DFT results

crystal, space group, case, functional, remark, result
LiGe3SbTe5, "Cm, #8", -, r2SCAN meta-GGA, -, crystal density 5.80 g cm⁻³; ΔE vs. competing phases 49 meV atom⁻¹; E_coh 2.92 eV atom⁻¹
β-dizirconium oxide phosphate, -, -, HSE06 hybrid DFT, -, theoretical smallest direct gap 6.19 eV
Sr3SiO, "Pnma, #62", (001) slab, r2SCAN meta-GGA, -, surface energy 0.68 J m⁻²
SrCuScTe3, Cmcm, -, r2SCAN meta-GGA, -, "e-ph coupling parameter for 0.05 doped holes per atom using the r²SCAN functional 0.184; Allen–Dynes log-average phonon frequency (0.05 holes/atom, r2SCAN) 9.2 meV; r2SCAN superconducting transition temperature from anisotropic theory with 0.05 holes per atom 0.0 K; superconducting Tc at 0.05 holes/atom (r2SCAN) 0.0 K"
MgTi4O9, C2/m, -, r2SCAN meta-GGA, -, theoretical VBM–CBM gap 2.87 eV
NaLiTe, "Pnma, #62", "wavelength: 230, thickness: 2000, diameter: 80, bias: 5, gap: HSE06, bands: semilocal", "a photodiode's simulation (drift-diffusion, with HSE06's gap and AMSET on r²SCAN's bands)", -, bandwidth (BW) as a photodiode 2.09 GHz; QE (λ = 230 nm) 100 %; bandwidth-efficiency product (BEP) 2.09 GHz; saturation photocurrent per unit area 139.2 A/cm²
Ag2GeSeS2, "Cmc2_1, #36", (100) slab, r²SCAN+rVV10, -, E_vac − E_VBM 5.76 eV
K2BaCdP2, "Pmc2_1, #26", (010) slab, r²SCAN+rVV10, -, surface energy 0.35 J m⁻²
D019 Ti3In, P63/mmc, "wavelength: 532, thickness: 10", DFT (PBEsol), -, CIELAB b* 0.0; chroma √(a*² + b*²) 2; flat-surface solar absorptance 40 %; visible light transmittance of a film 10 nm thick 21 %; hyperbolic bandwidth 0.00 eV; 532 nm reflectivity contrast between light polarizations 4 points
TaNi5Zn2, P4/mmm, -, r2SCAN meta-GGA, -, theoretical VBM–CBM gap 0.00 eV
Sb2O(SO4)(TeO3), "P-1, #2", -, "Meep, on r²SCAN with the gap of HSE06", -, efficiency η of a metalens zone (λ = 365 nm) 62.3 %
reidite (zirconium(IV) silicate), "I4_1/a, #88", (103) slab, r²SCAN+rVV10, -, surface energy 1.70 J m⁻²
LiTiO2, "Fd-3m, #227", -, "r²SCAN+DMFT at 600 K with no U on the anions, paramagnetic, from the conductivity under 0.5 eV", -, "ħω_p (DMFT, σ(ω) integrated from 0 to 0.5 eV) 3.02 eV"
InAlSeS2, Cmc21, -, Boltzmann equation in r²SCAN+rVV10, relaxed again to a b axis 8% shorter than its try's, average phonon linewidth-to-frequency ratio at 300 K from the Boltzmann transport equation with r2SCAN 1.85 %
SrSn3Se4, "Pm-3m, #221", -, r²SCAN+rVV10, -, ΔEf -0.92 eV atom⁻¹
Y5In2O2, "Imma, #74", "wavelength: 633, thickness: 10", "r²SCAN, for the best-conducting or the mean polarisation", above a zero of ε1 at 0.51 eV that is too damped to count, ħω_p of the lowest plasmon (most conductive polarisation or polarisation average) 8.97 eV
GdAu, "Cmcm, #63", -, r2SCAN meta-GGA, -, net spin moment 0.00 μ_B/atom
SrGaSbO5, "C2/c, #15", -, r2SCAN meta-GGA, -, crystal density 5.56 g cm⁻³; ΔE vs. competing phases -9 meV atom⁻¹; E_coh 4.94 eV atom⁻¹
CaGaGe, "P6_3/mmc, #194", -, r2SCAN meta-GGA, -, crystal density 4.56 g cm⁻³; ΔE vs. competing phases -23 meV atom⁻¹; E_coh 3.56 eV atom⁻¹; DOS(EF) 0.24 per eV per atom
ZrCu5, "F-43m, #216", -, r2SCAN meta-GGA, -, incompressibility 156 GPa
AcMg4Tl2, "P4_2/mnm, #136", -, r2SCAN meta-GGA, -, crystal density 6.57 g cm⁻³; ΔE vs. competing phases 12 meV atom⁻¹; E_coh 2.33 eV atom⁻¹; DOS(EF) 0.51 per eV per atom
LuPtF7, "P2_1/c, #14", -, r2SCAN meta-GGA, -, "lattice thermal conductivity along the most conductive direction at 300 K (BTE, r2SCAN) 2.49 W/mK"
Cu3TaSe2S2, "Cmm2, #35", -, DD-RSH-CAM with spin-orbit coupling, -, theoretical VBM–CBM gap 3.08 eV
LiGaSi, "F-43m, #216", -, r2SCAN meta-GGA, -, ΔEf -0.21 eV atom⁻¹